We ran r2SCAN on BaSrFe2S6 in Fm-3m, no. 225 (remark: doubtful) and found that its longitudinal speed of sound in a polycrystal is 4.906 km/s, its transverse speed of sound in a polycrystal is 2.518 km/s and its elastic Debye temperature is 304.9 K.

We ran HSE06 on CdZn3S3Te in P3m1, no. 156 (at 0.5 GPa) and found that its lowest optical phonon at the zone centre (negative if imaginary) is 40.05 cm⁻¹.

We ran HSE06 on CdIn2SiAs3P in Cm, no. 8 and found that its density is 5.101 g/cm³, its mean distance to the nearest neighbour is 2.419 Å, its lattice constant a is 8.420 Å, its lattice constant b is 8.436 Å, its lattice constant c is 7.092 Å and its β of the conventional cell is 126.0 °.

We ran PBEsol on LaGaOS2 in Pbcm, no. 57 and found that its mean electronic relative permittivity is 7.199 and its long-wavelength refractive index (mean over directions) is 2.683.

We ran rSCAN on GaAuBi2 in R3m, no. 160 and found that its calculated band gap is 0.00 eV.

We ran HSEsol on InAl3Sb2As2 in R3m, no. 160 and found that its calculated band gap is 0.94 eV.

We ran r2SCAN on Pb2SeTe in R-3m (+3% biaxial strain in the (0001) plane, other dimensions held) (remark: without LO-TO splitting) and found that its top optical phonon is 128 cm-1.

We ran LDA on CdI2-type NiO2 (remark: doubtful: it relaxed to a cell whose proportions differ from the given one's by over 8%) and found that its energy of formation is -1.03 eV/atom.

When Zn4SeS2Te in Cm, no. 8 is calculated with PET-OMat-S (machine-learned potential), the volume is 23.3 Å³/atom.

We ran r2SCAN on MAX-phase Mn2GaC and found that its energy of formation is -0.21 eV/atom.

We ran PBEsol on ordered CdS0.75Se0.25 in I4/mmm, no. 139 (-2% uniaxial strain along [100]) and found that its calculated band gap is 0.00 eV.

When BaAlInO4 in P63, no. 173 is calculated with MACE-MPA-0 (machine-learned potential), the volume is 17.6 Å³/atom.

We ran PBEsol on HfTi2In3 in P-3m1, no. 164 (remark: without LO-TO splitting) and found that its top optical phonon is 214 cm-1.

When CsLiSO4 in F-43m, no. 216 is calculated with vdW-DF2 (remark: doubtful), the hole mass (harmonic mean over directions) is 2.997 m_e.

We ran r2SCAN on MgHg3S2SeTe in Cm and found that its volume is 28.2 Å³/atom.

When Y2O in P63mc, no. 186 is calculated with r2SCAN+rVV10, the density of states within about 0.2 eV of the Fermi level is 0.852 states/eV per atom.